Simulation summary

Crystal & Space group & System & Method & Remark & Result \\
\hline
reactant complex of the gas-phase oxidative addition Ir(acac)(CO) + HI → IrH(acac)I(CO) & - & singlet; acac: acetylacetonate & ωB97X-D3(BJ) & - & ΔS with respect to the free reactants at 298 K and 1 bar -137.0 J/(mol K); sum of Hirshfeld atomic charges Σq over the fragment from reactant 1 -0.25 e \\
interstitial Pb in amorphous Si3N4 & - & charge 0, mean over cells & r2SCAN+rVV10 on r2SCAN geometries & not checked against measurements; a learned potential made the glass; the guest binds to a flaw of the glass in some cells; a lower path may be missing & barrier to diffuse 10 Å from its lowest-energy site 7.09 eV \\
the gas-phase abstraction PtF6 + H → PtF5 + HF & - & - & ωB97M-V//ωB97X-D3(BJ) & this method missed its lab check on transition metals' reaction enthalpies; strong spin-orbit coupling is left out & enthalpy change of the reaction at 298 K -391.6 kJ/mol; ΔG_r at 1 bar and 100 °C -414.0 kJ/mol; ΔG_r at 1 bar and 200 °C -419.5 kJ/mol; ΔG_r at 1 bar and 300 °C -424.7 kJ/mol; ΔG_r at 1 bar and 400 °C -429.7 kJ/mol \\
ligand-to-surface H transfer converting Ti(CH3CH(CH2)CH3)Br3* to Ti(CH3C(CH2)CH3)Br3* + H* on Al3Ti(110) (Al-terminated) & - & - & RPBE//rev-vdW-DF2 & further bonds break past the saddle & barrier height from the adsorbed reactant to the transition state 0.76 eV \\
gas-phase ion-pair formation e⁻ + Cu(NMe2)2 → Cu(NMe2)⁺ + NMe2⁻ + e⁻ & - & - & B2GP-PLYP-D3(BJ)//ωB97X-D3(BJ) & not checked against measurements; a structure keeps a stray imaginary mode & 0 K thermochemical threshold energy 8.19 eV \\
CsCu4Se3 & P4/mmm & r2SCAN structure & LAK + Boltzmann transport with a constant mean free path & the same calculation in r2SCAN missed its lab check; so anisotropic that a polycrystal's value can lie far from the mean & weak-field ordinary Hall coefficient at 295 K with the magnetic field along the a axis 11.7 ×10⁻¹⁰ m³/C; ordinary weak-field Hall coefficient at 295 K with the field along the c axis (negative for electron-like carriers) 8.48 ×10⁻¹⁰ m³/C; ordinary Hall coefficient R_0 in the weak-field limit at 295 K, averaged over directions (negative for electron-like carriers) 10.6 ×10⁻¹⁰ m³/C \\
antipolar orthorhombic Pbca Hf0.5Zr0.5O2 with a lead cation fraction of 6.25% and a compensating oxygen-vacancy concentration of 3.12% of O sites & - & stress-free, one quasi-random Hf15Zr15Pb2O62 cell & DFT (LDA) & not checked against measurements & calculated band gap (counting any defect levels) 2.95 eV \\
pristine AlN(10-10) & - & surface Al atom (bonded to 3 N, and to N of the adsorbate; 0.1 Å below the adsorbate-free surface's top heavy atom) beside intact adsorbed aniline, coverage 1.08 per nm² & PBEsol ΔSCF on r2SCAN+rVV10 geometries & its lab check passed, but had no case like this; its calibration, in a metal, may not carry over & Al 2p3/2 XPS peak position on a binding-energy scale zeroed at the adsorbate-free surface's vacuum level and calibrated with one measured line 77.78 eV \\
zincblende indium phosphide & F-43m, cubic & Te on the P site, with the pure elements as reservoirs & DFT-HSE06 & not checked against measurements & formation energy with the Fermi level at midgap -0.08 eV; most stable charge state with the Fermi level at midgap 1 e; formation energy in the +1 charge state with the Fermi level at the valence band maximum -0.79 eV \\
HfZrO4 & P-1 & W on Zr's site, an ordered alloy & DD-RSH-CAM & the carriers may be the host's own; a charge may not be stable & lower limit of the stable charge states -2 e \\
fcc Ca & Fm-3m & r2SCAN structure & LAK & - & resistivity–mean free path product, constant-λ approximation 14.1 ×10⁻¹⁶ Ω m² \\
O vacancy near the amorphous Al2O3/amorphous SiO2 interface & - & 3.7 Å into the amorphous Al2O3 from interface 1, at a site bonded to 3 Al & TASK & one site in one model; a metastable level in HSE06; the same calculation in HSE06 missed its lab check & (+1/0) charge transition level above the a-Al2O3 VBM 2.15 eV \\
bare molybdenum(110) & - & reaction acetone → C3H5O* + H* (by C-H scission), 1.12 nm² cell & optB88-vdW//r2SCAN+rVV10 & r2SCAN+rVV10 missed its lab check on barriers; the adsorbed molecule has a nearly broken bond & activation energy from the adsorbed state 0.52 eV \\
hydroxylated m-HfO2(-111) surface (OH coverage: 2.3 nm⁻² terminal, 2.3 nm⁻² bridging) & - & band of the O-H stretch of hydrogen-bonded OH bonded to two Hf (the lower in wavenumber of 2 such; one mode per cell) at the reacting site after the step O-H* + MoO2Cl2 → O-MoO2Cl* + HCl, 1.3 nm² cell & r2SCAN+rVV10 & such values missed their lab check in r2SCAN+rVV10; the product may have lower forms & ω_harm 3248 1/cm; harmonic wavenumber after deuteration (H → D) 2368 1/cm \\
methylated amorphous SiO2 (a model of SiOCH), with 2.8 Si-CH3 and 1.4 OH per nm² & - & reaction Ru(tmm)(CO)3 → Ru(tmm)(CO)2* + CO (Ru(tmm)(CO)3 = tricarbonyl(trimethylenemethane)ruthenium) at a full inhibitor layer of tris(dimethylamino)(methyl)silane (bound by SiMe(NMe2)3 + H* → SiC5H15N2* + C2H7N; 0.7 per nm²), 1.45 nm² cell, gas at 10 Pa & transition-state theory on ωB97M-V//r2SCAN+rVV10 & not checked against measurements; one patch of a glass that a learned potential made; the slab may have a lower form; with estimated vibrations & base-10 logarithm of the per-site net rate in s⁻¹ at 150 °C, assuming no competing reactions -15.0; base-10 logarithm of the per-site net rate in s⁻¹ at 250 °C, assuming no competing reactions -12.3; base-10 logarithm of the per-site net rate in s⁻¹ at 350 °C, assuming no competing reactions -10.4 \\
Al2O3 on 4H-SiC(0001) & - & C atom (bonded to 1 H at 1.09 Å and 3 Si at 1.86 to 1.88 Å; 0.9 Å into the 4H-SiC from the interface at the C face (000-1) of 4H-SiC) in a stack & r2SCAN ΔSCF on HSE06 geometries & atoms' shifts narrowly missed their lab check; one small model of the interface & core-level shift (CLS) of C 1s from its mean binding energy at interior sites of the 4H-SiC 0.40 eV \\
aqueous-phase scission of the indium–nitrogen bond in In(OH)2(H2O)-NHIn(OH)2(H2O) (a molecular model for InN) by the F⁻ ion & - & 3 further explicit waters, etchant at 1 mol/L, a path on which the metal first binds the new group & B3LYP-D4/C-PCM & this method missed its lab check; the metal has fewer neighbors than in many solids, so may react far more easily than its film; the metal may hold too few waters; ωB97M-V's barriers on metals are below measured ones; forms with a further bridge, which can be much lower, were left out & ΔG at 25 °C from the lower to the upper of the two points defining the ωB97M-V barrier 68.5 kJ/mol \\
SiH3Cl/RuSi(110) (CsCl-type, Ru/Si-terminated) & - & - & detailed balance with unit sticking on RPBE//rev-vdW-DF2 & the same calculation in rev-vdW-DF2 missed its lab check on binding energies; some starts fell apart, so it may be short-lived & log10 of the thermal desorption rate constant k_des in s⁻¹ at 200 °C 6.9; log10 of the thermal desorption rate constant k_des in s⁻¹ at 300 °C 8.5; log10 of the thermal desorption rate constant k_des in s⁻¹ at 400 °C 9.7 \\
a-In–Ga–Zn–O with cation ratio In:Ga:Zn = 1:1:2 & - & Zn atom (bonded to 4 O; 3.58 Å from the defect) at interstitial H (charge +1; as a hydroxyl; nearest metals Zn at 2.2 Å, Zn at 2.4 Å, Zn at 2.5 Å, Ga at 2.5 Å and In at 2.7 Å) & HSE06 on r2SCAN geometries & such values missed their lab check; a learned potential made the glass & ⁶⁷Zn NMR quadrupolar coupling parameter C_Q 24.1 MHz \\
low-density a-InGaZnO4 (ρ = 4.75 g/cm³) & - & Zn atom (neighbours O at 1.86, 1.95, 1.99 and 2.15 Å; nearest metal In at 2.77 Å; 4.16 Å from the defect) at an O vacancy holding one H (charge 0; as H on metal; the missing O was bonded to 2 In and 1 Ga; nearest metals Ga at 1.7 Å, In at 1.9 Å, Ga at 3.3 Å, In at 3.4 Å and Zn at 3.7 Å) & LAK on r2SCAN geometries & a learned potential made the glass; this form is never the stable one in HSE06 & integrated s spin density within the atom's PAW sphere 0.001 electrons; p component of the local spin magnetization in the PAW sphere -0.001 electrons; l = 2 spin population in the atom's PAW augmentation sphere 0.001 electrons \\
dimerized Si(100)-(2×1) surface saturated with one Cl atom per dimer atom & - & reaction Cl* + SiH3Cl → H* + SiH2Cl2, 1.18 nm² cell, gas at 10 Pa & transition-state theory on optB88-vdW//r2SCAN+rVV10 & r2SCAN+rVV10 missed its lab check on sticking probabilities & Arrhenius activation energy of the reaction from the adsorbed state at 250 °C 1.42 eV; log10 of the surface reaction rate constant relative to the adsorbed state, k in s⁻¹, T = 250 °C -2.6; log10 of the reverse rate constant in s⁻¹ at 250 °C -3.4; lg of the reactive collision probability at the surface at 250 °C -15.8 \\
gas-phase reaction GeCl4(py) → GeCl4 + pyridine & - & py: pyridine & PBE0-D3(BJ) & - & initial-state Ge-N bond length for the ligand that is lost 2.376 angstrom; total Mayer-Wiberg bond order to the leaving ligand 0.28; relaxed stretching force constant of the bond being broken 8 N/m; total Bader charge of the departing ligand in the reactant complex 0.11 e; unrelaxed electronic dissociation energy 85 kJ/mol \\
bilayer of WSSe (Se-W-S from the bottom) on WSSe (S-W-Se from the bottom) in AbA CbC stacking & - & sites lettered from the bottom, anions in capitals & rev-vdW-DF2 with spin-orbit coupling & not checked against measurements & absolute K-point VBM position (referenced to the vacuum above) -5.793 eV; fraction of the VBM state localized on layer 1 from the bottom 50 %; fraction of the VBM state localized on layer 2 from the bottom 50 %; E_CBM(0.55 Γ→K) − E_vac (top side) -4.474 eV; contribution of layer 1 from the bottom to the conduction band minimum 50 %; contribution of layer 2 from the bottom to the conduction band minimum 50 % \\
Hf substituting for one Si atom in the outermost atomic layer of Si-terminated NiSi2(111) & - & - & rev-vdW-DF2 & - & h_Hf above the clean-surface top atomic plane 0.40 angstrom; Hf offset from the lattice site 0.40 angstrom; distance from the hafnium atom to its nearest nickel neighbor 2.49 angstrom; distance from the hafnium atom to its nearest silicon neighbor 2.86 angstrom; QTAIM charge of Hf 1.28 e; maximum host-atom displacement 0.06 angstrom \\